compound & space group & case & method & remark & result \\
\hline
Mg2Rh3In & P4/mmm & (101) surface, 11.9 Å film & LDA & doubtful: it includes the strain energy of another functional's geometry & surface energy 2.05 J/m² \\
W$_{2}$Rh$_{9}$Ga & P4/mmm, #123 & In$_{\mathrm{Ga}}$, 1 in 4 & PBEsol & - & density of states within about 0.4 eV of the Fermi level 0.698 states/eV per atom \\
Ga2Al3N5 & C2/m & - & r2SCAN+D3(BJ)-ATM & - & energy of formation -0.98 eV per atom \\
Au$_{2}$Al(001) slab & Pnma, #62 & 8.9 Å film & r2SCAN+SOC & - & work function 4.76 eV \\
Hg2NCl & P63/mmc & - & SOGGA & - & energy of formation 0.13 eV per atom \\
Y$_{3}$Zn$_{2}$Si$_{4}$ & C2/m, #12 & neutral Y$_{\mathrm{Zn}}$, 27-atom cell, from the pure elements & PBEsol & - & defect formation energy 3.13 eV \\
fcc Ni & - & Sn$_{\mathrm{Ni}}$, 1 in 27 & HSE06 & doubtful: the cells may be in different spin or electronic states, so their differences needn't come from the stated change & substitution energy -2.86 eV \\
Zr$_{2}$ZnC & - & (001) slab, about 9 Å thick (on the ordered crystal's own axes), with Hg for the outermost Zn & r2SCAN & - & density of states within about 0.2 eV of the Fermi level 0.512 states/eV per atom \\
BaPdIn(001) slab & P2$_{1}$3, #198 & 10.7 Å film & TM & - & density of states within about 0.2 eV of the Fermi level 0.670 states/eV per atom \\
Mg8Rh2Au & C2/m & - & MACE-MPA-0 (machine-learned potential) & - & bulk modulus 59 GPa \\
Cs$_{2}$SrZn$_{2}$Se$_{4}$(010) slab & C2/m, #12 & 4.2 Å film & r2SCAN & - & surface energy 0.39 J/m² \\
MoRu2Ni & P4/mmm & Au substituting for Ru, 1 in 16 & PBEsol & - & substitution energy 0.65 eV \\
LuCu$_{2}$Si$_{2}$(100) slab & I4/mmm, #139 & 7.7 Å film & rev-vdW-DF2 & doubtful: it includes the strain energy of another functional's geometry & surface energy 1.87 J/m² \\
enargite-type Cu$_{3}$SbS$_{4}$ & - & Ta$_{\mathrm{Sb}}$, 1 in 4 & r2SCAN & - & substitution energy -2.81 eV \\
NbSn$_{4}$S$_{6}$Se$_{4}$ & P3m1, #156 & Bi$_{\mathrm{Se}}$ (site 3 of 4), 1 in 12 & PET-OMat-S (machine-learned potential) & doubtful: it includes the strain energy of another functional's geometry & substitution energy 1.06 eV \\
CeCuOTe(101) slab & P4/nmm, #129 & 11.1 Å film & optPBE-vdW & - & work function 3.78 eV \\
AlSnTe & C2/m, #12 & - & rVV10 & - & lattice constant a 7.555 Å; lattice constant b 4.373 Å; lattice constant c 12.52 Å; density 4.478 g/cm³; mean distance to the nearest neighbour 2.710 Å; mean distance from Al to its 4 nearest neighbours 2.753 Å \\
defect wurtzite HC$_{2}$N$_{3}$(110) slab & - & 3.9 Å film & r2SCAN+D3(BJ)-ATM & - & electron affinity 3.75 eV \\
BaCuGa$_{2}$(001) slab & Cmcm, #63 & 10.6 Å film & r2SCAN & - & surface energy 0.87 J/m² \\
Hf$_{4}$BN$_{3}$ & Pm$\bar{3}$m, #221 & - & HSE12s & - & density of states within about 0.4 eV of the Fermi level 0.232 states/eV per atom \\
Ag$_{5}$Al$_{2}$ & R$\bar{3}$m, #166 & - & EAM (force field) & - & volume 16.8 Å³ per atom \\
LaCuCoP2 & I-4m2 & (100) surface, 5.9 Å film & PBEsol & - & surface energy 1.44 J/m² \\
Sr$_{3}$NiPbO$_{6}$ & R$\bar{3}$c, #167 & Se$_{\mathrm{O}}$, 1 in 24 & PBEsol & - & net spin moment of the cell 7.926 μB; largest spin moment on one atom 1.496 μB \\
RaS2 & C2/c & - & vdW-DF-cx & - & calculated widest gap near the Fermi level 1.783 eV; calculated gap between filled and empty levels 1.783 eV \\